Compound; Case; Functional; Remark; Al 2p core-level shift with respect to the mean binding energy in the interior of a-Al2O3 without the defect [eV]
amorphous Al2O3/monolayer WSe2 stack; "Al atom (bonded to 5 O at 1.83 to 1.99 Å; 1.8 Å from the defect's centre; 2.2 Å into the amorphous Al2O3 from the interface) at an O dangling bond (backed by one Al) (charge -1; 1.4 Å into the amorphous Al2O3 from the interface) in a stack"; r2SCAN ΔSCF on HSE06+D3(BJ) geometries; "atoms' shifts narrowly missed their lab check; one small model of the interface; includes a wider rearrangement of the stack; a bond of the stack has broken; the frozen core made Al's shifts 12% off in test molecules"; -0.05